Compound  Space group  System  Method  Computed band gap [eV]  observed
Al4P3As  Pm  -  HSE06@PBE  2.5  -
MoTe₄W  P6̄m2  +2% biaxial strain in the (0001) plane  rev-vdW-DF2  0.6  -
Cd₃SeTe₂  P3m1  +2% uniaxial strain along [0001], other dimensions held  HSE06@PBE  0.8  -
Ge₃N₈Si₃  Pm  -3% biaxial strain in the (001) plane  HSE06@PBE  4.7  -
SiO2  Fd-3m  +1.2% uniaxial strain along [001]  HSE06@PBE  7.2  unstrained SiO2 (amorphous, fused silica): band gap 9.0 eV (298 K)
AlAs₄Ga₃  Cm  -  GW (G0W0 from PBE)  1.6  Ga0.75Al0.25As (alloy, F-43m): band gap 1.81 eV (film, 300 K, direct, reflectivity)
TiPtCuAl3  Amm2  -  PBE+SOC  0.0  -
Ru3Ni  P-6m2  +3% biaxial strain in the (0001) plane  WC  0.0  -